First-principles data

crystal  system  functional  E_strain [meV/atom]  shearing stress [GPa]
low quartz (silica)  strained +4.5% in shear between [0001] and [11-20]  BKS (force field)  4.034  2.260